Computed values

IrAl (CsCl prototype), Σ5 (310)[001] symmetric tilt GB, Cu on Ir site, replacing Ir at the most open boundary site, coverage of one solute atom per 0.85 nm²
functional: r2SCAN
remark: not checked against measurements
energy change on moving the solute from a substitutional site in bulk IrAl to the segregation site: 0.12 eV